First-principles data

We ran DFT (LDA) on HfSnSe4 (#10) and found that its N(E) within ~0.4 eV of EF is 0.252 states/eV per atom.
When FePt2Ni (#160) is calculated with DFT-PBE, the N(E) within ~0.4 eV of EF is 1.056 states/eV per atom, the spin polarization around the Fermi energy is -39.02 % and the maximum spin magnetic moment on a single atom is 2.882 μ_B.
We ran DFT-PBE on a bismuth-for-silicon substitution (Bi_{Si}) (site 4 of 4) in Ti3IrSi4 (#6) (6.25% Bi doping) and found that its N(E) within ~0.4 eV of EF is 0.574 states/eV per atom.
When Li2Mg (#63) is calculated with DFT-r2SCAN, the N(E) within ~0.4 eV of EF is 0.454 states/eV per atom.
We ran DFT-r2SCAN on Ag (#225) and found that its N(E) within ~0.4 eV of EF is 0.272 states/eV per atom, its Hill shear modulus is 30.29 GPa, its Young's modulus (Voigt–Reuss–Hill average) is 82.82 GPa, its C11 is 125.6 GPa, its C12 is 93.01 GPa and its C44 is 45.83 GPa. Experiment gives it a shear modulus of 29 GPa (polycrystal, cast block, average over directions, torsion), a Young's modulus of 75.8 GPa (fcc, average), a C11 of 122 GPa (fcc), a C12 of 93.7 GPa (single crystal, 300 K, adiabatic) and a C44 of 46 GPa (fcc, single crystal).
When LiMg7 (#187) is calculated with DFT-PBEsol, the N(E) within ~0.4 eV of EF is 0.376 states/eV per atom.
We ran DFT-PBE on a neutral arsenic-on-gallium antisite (As_{Ga}) in Ga4As3N (#215) (32-site supercell) (remark: doubtful) and found that its N(E) within ~0.4 eV of EF is 0.070 states/eV per atom.
When Ru3Ti2Al (#164) is calculated with DFT-PBEsol, the N(E) within ~0.4 eV of EF is 0.458 states/eV per atom, the directionally averaged bare plasma frequency is 4.089 eV, the in-plane Drude plasma frequency is 3.906 eV, the ħω_p,c is 4.433 eV, the ρ × λ (directional average) is 13.94 10⁻¹⁶ Ω m² and the product of resistivity and electron mean free path in the ab plane is 15.66 10⁻¹⁶ Ω m².
When Be2AlNi3 (P-3m1) is calculated with DFT-PBE, the N(E) within ~0.4 eV of EF is 0.499 states/eV per atom, the Hill shear modulus is 49.05 GPa, the Young's modulus (Voigt–Reuss–Hill average) is 134.2 GPa, the maximum phonon frequency at Γ (simulation cell) is 425.3 cm-1, the directionally averaged bare plasma frequency is 6.523 eV and the in-plane Drude plasma frequency is 6.440 eV.
We ran DFT-r2SCAN on tetragonal FeTe (P4/nmm) and found that its N(E) within ~0.4 eV of EF is 0.641 states/eV per atom, its spin polarization around the Fermi energy is 1.18 % and its maximum spin magnetic moment on a single atom is 2.715 μ_B. As measured, FeTe (P4/nmm) has an ordered moment of 2.3 μB (for Fe, approximate).
We ran DFT-PBEsol on a niobium-for-titanium substitution (Nb_{Ti}) in TiO (#194) (1-in-18 replacement) and found that its N(E) within ~0.4 eV of EF is 0.440 states/eV per atom.
When Fe4Co3Pt (P4/mmm) is calculated with DFT-r2SCAN, the N(E) within ~0.4 eV of EF is 0.625 states/eV per atom, the spin polarization around the Fermi energy is -56.23 % and the maximum spin magnetic moment on a single atom is 3.156 μ_B.
We ran SCAN on a bismuth-for-silicon substitution (Bi_{Si}) in MoSi (#198) (25% Bi doping) and found that its N(E) within ~0.4 eV of EF is 0.544 states/eV per atom.
We ran DFT-r2SCAN on a tungsten-for-niobium substitution (W_{Nb}) (next to 6 C) in Nb4C3N (#187) (8.33% W doping) and found that its N(E) within ~0.4 eV of EF is 0.575 states/eV per atom.
When a sulfur-for-nitrogen substitution (S_{N}) in TaN (#194) (6.25% S doping) is calculated with DFT-PBE, the N(E) within ~0.4 eV of EF is 0.256 states/eV per atom.
We ran DFT-PBE on Si2CGe (#115) and found that its N(E) within ~0.4 eV of EF is 0.178 states/eV per atom.
We ran DFT (LDA) on Ni substituting for Co (site 3 of 3) in FeCo5 (P-6m2) (20% Ni) and found that its N(E) within ~0.4 eV of EF is 1.053 states/eV per atom, its spin polarization around the Fermi energy is -52.22 %, its M_tot per cell is 9.523 μ_B and its maximum spin magnetic moment on a single atom is 2.387 μ_B.
When B substituting for C in Ti2CSn MAX phase (P63/mmc) (under +1.6% of biaxial strain in the (0001) plane (on the ordered crystal's own axes), 25% B) is calculated with revPBE, the N(E) within ~0.4 eV of EF is 0.448 states/eV per atom.
We ran DFT (LDA) on neutral hydrogen in an interstitial position (H_{i}) in face-centered cubic Cu (27-site supercell) and found that its N(E) within ~0.4 eV of EF is 0.290 states/eV per atom.
We ran rev-vdW-DF2 on TaMoS2Se2 (#187) and found that its N(E) within ~0.4 eV of EF is 0.468 states/eV per atom.
We ran DFT-PBEsol on a bismuth-for-tellurium substitution (Bi_{Te}) (site 1 of 4) in Pt3Se2Te4 (#8) (8.33% Bi doping) and found that its N(E) within ~0.4 eV of EF is 0.344 states/eV per atom.
We ran DFT-PBE on MoSeTe (#11) and found that its N(E) within ~0.4 eV of EF is 0.350 states/eV per atom.
When As substituting for S (site 2 of 3) in TaMoS3Se (P3m1) (16.7% As) is calculated with DFT (LDA) (remark: doubtful), the N(E) within ~0.4 eV of EF is 0.541 states/eV per atom.
When a neutral sulfur-on-molybdenum antisite (S_{Mo}) in ZrMoS4 (#187) (54-site supercell) is calculated with optB86b-vdW, the N(E) within ~0.4 eV of EF is 0.331 states/eV per atom.